DFT results

| compound | symmetry | case | method | remark | lowest q = 0 optical phonon frequency ν_opt (minus sign if imaginary) [cm^-1] |
|---|---|---|---|---|---|
| RuNi | P4/mmm | +1.5% shear, axes [001] and [100] | PET-OMAD-S (machine-learned potential) | - | 193.4 |
| TiTaWCo9 | P4mm | - | MACE-MPA-0 (machine-learned potential) | - | 92.32 |
| TiSiN2O | Cc | - | MACE-MPA-0+D3(BJ) (machine-learned potential) | doubtful: it relaxed to a cell whose proportions differ from the given one's by over 8% | 115.4 |
| cubic diamond (carbon) | - | uniaxially strained by -1% along [001] | MACE-MPA-0 (machine-learned potential) | - | 1165 |